Simulation summary

formula; method; remark; result
amorphous germanium-antimony-tellurium-sulfur (35 at.% Ge, 24 at.% Sb, 29 at.% Te and 12 at.% S); r2SCAN+rVV10; a learned potential made the glass; "c_v (harmonic, 500 K) 0.257 J/(g K); c_v (harmonic, 600 K) 0.258 J/(g K)"
amorphous B6CN3 (density 2.279 g/cm³); r2SCAN+rVV10; a learned potential made the glass; "c_v (harmonic, 100 K) 0.172 J/(g K); c_v (harmonic, 150 K) 0.359 J/(g K); c_v (harmonic, 200 K) 0.561 J/(g K); c_v (harmonic, 250 K) 0.757 J/(g K); c_v (harmonic, 300 K) 0.935 J/(g K); c_v (harmonic, 400 K) 1.23 J/(g K)"
amorphous Al26.4Si8.3Ti3O62.3; r2SCAN+rVV10; a learned potential made the glass; "c_v (harmonic, 500 K) 0.982 J/(g K); c_v (harmonic, 600 K) 1.04 J/(g K)"
amorphous La23.4Hf10.4Al9.5O29.5N27.2; r2SCAN+rVV10; a learned potential made the glass; "c_v (harmonic, 100 K) 0.150 J/(g K); c_v (harmonic, 150 K) 0.212 J/(g K); c_v (harmonic, 200 K) 0.258 J/(g K); c_v (harmonic, 250 K) 0.292 J/(g K); c_v (harmonic, 300 K) 0.316 J/(g K); c_v (harmonic, 400 K) 0.347 J/(g K)"
amorphous Ta25.1La4.8O70.1; r2SCAN+rVV10; a learned potential made the glass; "c_v (harmonic, 500 K) 0.348 J/(g K); c_v (harmonic, 600 K) 0.360 J/(g K)"
amorphous Si26.1Mg15.3O41N17.6; r2SCAN+rVV10; a learned potential made the glass; "c_v (harmonic, 500 K) 1.00 J/(g K); c_v (harmonic, 600 K) 1.06 J/(g K)"
amorphous Zn23.9Sn10.3Ga8.5O57.3; r2SCAN+rVV10; a learned potential made the glass; "c_v (harmonic, 100 K) 0.204 J/(g K); c_v (harmonic, 150 K) 0.294 J/(g K); c_v (harmonic, 200 K) 0.364 J/(g K); c_v (harmonic, 250 K) 0.415 J/(g K); c_v (harmonic, 300 K) 0.452 J/(g K); c_v (harmonic, 400 K) 0.498 J/(g K)"
amorphous molybdenum-tungsten-nickel-cobalt (52 at.% Mo, 25 at.% W, 14 at.% Ni and 9 at.% Co); r2SCAN meta-GGA; "a learned potential made the glass; some cells are partly ordered"; "c_v (harmonic, 500 K) 0.222 J/(g K); c_v (harmonic, 600 K) 0.223 J/(g K)"
amorphous gallium-tellurium-selenium (12 at.% Ga, 14 at.% Te and 74 at.% Se); r2SCAN+rVV10; a learned potential made the glass; "c_v (harmonic, 100 K) 0.216 J/(g K); c_v (harmonic, 150 K) 0.251 J/(g K); c_v (harmonic, 200 K) 0.268 J/(g K); c_v (harmonic, 250 K) 0.277 J/(g K); c_v (harmonic, 300 K) 0.282 J/(g K); c_v (harmonic, 400 K) 0.287 J/(g K)"
amorphous Ge37Se49Te14; r2SCAN+rVV10; a learned potential made the glass; "c_v (harmonic, 100 K) 0.208 J/(g K); c_v (harmonic, 150 K) 0.248 J/(g K); c_v (harmonic, 200 K) 0.267 J/(g K); c_v (harmonic, 250 K) 0.278 J/(g K); c_v (harmonic, 300 K) 0.284 J/(g K); c_v (harmonic, 400 K) 0.290 J/(g K)"
amorphous Si90O10 at 2.385 g/cm³; r2SCAN+rVV10; a learned potential made the glass; "c_v (harmonic, 100 K) 0.297 J/(g K); c_v (harmonic, 150 K) 0.460 J/(g K); c_v (harmonic, 200 K) 0.582 J/(g K); c_v (harmonic, 250 K) 0.667 J/(g K); c_v (harmonic, 300 K) 0.727 J/(g K); c_v (harmonic, 400 K) 0.800 J/(g K)"
amorphous Si35.7B4O25.9N34.4; r2SCAN+rVV10; a learned potential made the glass; "c_v (harmonic, 100 K) 0.190 J/(g K); c_v (harmonic, 150 K) 0.343 J/(g K); c_v (harmonic, 200 K) 0.482 J/(g K); c_v (harmonic, 250 K) 0.605 J/(g K); c_v (harmonic, 300 K) 0.710 J/(g K); c_v (harmonic, 400 K) 0.871 J/(g K)"
amorphous zirconium-silicon-boron-phosphorus (51 at.% Zr, 15 at.% Si, 20 at.% B and 14 at.% P); r2SCAN meta-GGA; a learned potential made the glass; "c_v (harmonic, 500 K) 0.409 J/(g K); c_v (harmonic, 600 K) 0.416 J/(g K)"
amorphous W50B40Ti10; r2SCAN meta-GGA; a learned potential made the glass; "c_v (harmonic, 500 K) 0.224 J/(g K); c_v (harmonic, 600 K) 0.231 J/(g K)"
amorphous indium-silicon-tellurium (11 at.% In, 21 at.% Si and 68 at.% Te); r2SCAN+rVV10; a learned potential made the glass; "c_v (harmonic, 100 K) 0.170 J/(g K); c_v (harmonic, 150 K) 0.196 J/(g K); c_v (harmonic, 200 K) 0.210 J/(g K); c_v (harmonic, 250 K) 0.218 J/(g K); c_v (harmonic, 300 K) 0.223 J/(g K); c_v (harmonic, 400 K) 0.229 J/(g K)"
amorphous In24.7Si8.2Ge4.5O62.5; r2SCAN+rVV10; a learned potential made the glass; "c_v (harmonic, 100 K) 0.183 J/(g K); c_v (harmonic, 150 K) 0.265 J/(g K); c_v (harmonic, 200 K) 0.328 J/(g K); c_v (harmonic, 250 K) 0.377 J/(g K); c_v (harmonic, 300 K) 0.414 J/(g K); c_v (harmonic, 400 K) 0.465 J/(g K)"
amorphous Ge3Se3S4; r2SCAN+rVV10; a learned potential made the glass; "c_v (harmonic, 100 K) 0.242 J/(g K); c_v (harmonic, 150 K) 0.308 J/(g K); c_v (harmonic, 200 K) 0.348 J/(g K); c_v (harmonic, 250 K) 0.372 J/(g K); c_v (harmonic, 300 K) 0.387 J/(g K); c_v (harmonic, 400 K) 0.404 J/(g K)"
amorphous SiN0.333 (density 2.549 g/cm³); r2SCAN+rVV10; a learned potential made the glass; "c_v (harmonic, 500 K) 0.874 J/(g K); c_v (harmonic, 600 K) 0.911 J/(g K)"
amorphous cobalt-boron (83 at.% Co and 17 at.% B); r2SCAN meta-GGA; "a learned potential made the glass; some cells are partly ordered"; "c_v (harmonic, 100 K) 0.226 J/(g K); c_v (harmonic, 150 K) 0.319 J/(g K); c_v (harmonic, 200 K) 0.373 J/(g K); c_v (harmonic, 250 K) 0.407 J/(g K); c_v (harmonic, 300 K) 0.428 J/(g K); c_v (harmonic, 400 K) 0.453 J/(g K)"
amorphous Si63B37 oxynitride with 52% N; r2SCAN+rVV10; a learned potential made the glass; "c_v (harmonic, 500 K) 1.04 J/(g K); c_v (harmonic, 600 K) 1.13 J/(g K)"
amorphous Hf15.7Ta15.1O69.2; r2SCAN+rVV10; a learned potential made the glass; "c_v (harmonic, 100 K) 0.119 J/(g K); c_v (harmonic, 150 K) 0.176 J/(g K); c_v (harmonic, 200 K) 0.220 J/(g K); c_v (harmonic, 250 K) 0.254 J/(g K); c_v (harmonic, 300 K) 0.279 J/(g K); c_v (harmonic, 400 K) 0.312 J/(g K)"
amorphous arsenic-antimony-tellurium (21 at.% As, 32 at.% Sb and 47 at.% Te); r2SCAN+rVV10; a learned potential made the glass; "c_v (harmonic, 500 K) 0.215 J/(g K); c_v (harmonic, 600 K) 0.216 J/(g K)"
amorphous SiN0.205 (density 2.543 g/cm³); r2SCAN+rVV10; a learned potential made the glass; "c_v (harmonic, 500 K) 0.856 J/(g K); c_v (harmonic, 600 K) 0.887 J/(g K)"
amorphous Si0.871C0.054N0.075:H (7 at.% H, density 2.258 g/cm³); r2SCAN+rVV10; a learned potential made the glass; "c_v (harmonic, 500 K) 0.890 J/(g K); c_v (harmonic, 600 K) 0.922 J/(g K)"
amorphous Nb20.4Ti9.6O70.1; r2SCAN+rVV10; a learned potential made the glass; "c_v (harmonic, 500 K) 0.632 J/(g K); c_v (harmonic, 600 K) 0.656 J/(g K)"
amorphous germanium-antimony-tellurium (34 at.% Ge, 31 at.% Sb and 35 at.% Te); r2SCAN+rVV10; a learned potential made the glass; "c_v (harmonic, 500 K) 0.230 J/(g K); c_v (harmonic, 600 K) 0.231 J/(g K)"
amorphous B21.8Si15.2O63; r2SCAN+rVV10; a learned potential made the glass; "c_v (harmonic, 500 K) 1.10 J/(g K); c_v (harmonic, 600 K) 1.18 J/(g K)"
amorphous In23Ge9.1Mg7.5O60.3; r2SCAN+rVV10; a learned potential made the glass; "c_v (harmonic, 100 K) 0.183 J/(g K); c_v (harmonic, 150 K) 0.271 J/(g K); c_v (harmonic, 200 K) 0.339 J/(g K); c_v (harmonic, 250 K) 0.390 J/(g K); c_v (harmonic, 300 K) 0.427 J/(g K); c_v (harmonic, 400 K) 0.475 J/(g K)"
amorphous arsenic-antimony-tellurium-selenium (28 at.% As, 10 at.% Sb, 38 at.% Te and 24 at.% Se); r2SCAN+rVV10; a learned potential made the glass; "c_v (harmonic, 100 K) 0.192 J/(g K); c_v (harmonic, 150 K) 0.219 J/(g K); c_v (harmonic, 200 K) 0.230 J/(g K); c_v (harmonic, 250 K) 0.236 J/(g K); c_v (harmonic, 300 K) 0.240 J/(g K); c_v (harmonic, 400 K) 0.243 J/(g K)"
amorphous C57H43 at 1.752 g/cm³; r2SCAN+rVV10; a learned potential made the glass; "c_v (harmonic, 100 K) 0.263 J/(g K); c_v (harmonic, 150 K) 0.454 J/(g K); c_v (harmonic, 200 K) 0.646 J/(g K); c_v (harmonic, 250 K) 0.841 J/(g K); c_v (harmonic, 300 K) 1.04 J/(g K); c_v (harmonic, 400 K) 1.41 J/(g K)"
amorphous zirconium-tungsten (73 at.% Zr and 27 at.% W); r2SCAN meta-GGA; a learned potential made the glass; "c_v (harmonic, 100 K) 0.159 J/(g K); c_v (harmonic, 150 K) 0.186 J/(g K); c_v (harmonic, 200 K) 0.198 J/(g K); c_v (harmonic, 250 K) 0.204 J/(g K); c_v (harmonic, 300 K) 0.207 J/(g K); c_v (harmonic, 400 K) 0.210 J/(g K)"
amorphous cobalt-iron-zirconium-niobium (50 at.% Co, 21 at.% Fe, 17 at.% Zr and 12 at.% Nb); r2SCAN meta-GGA; a learned potential made the glass; "c_v (harmonic, 100 K) 0.224 J/(g K); c_v (harmonic, 150 K) 0.288 J/(g K); c_v (harmonic, 200 K) 0.319 J/(g K); c_v (harmonic, 250 K) 0.335 J/(g K); c_v (harmonic, 300 K) 0.344 J/(g K); c_v (harmonic, 400 K) 0.354 J/(g K)"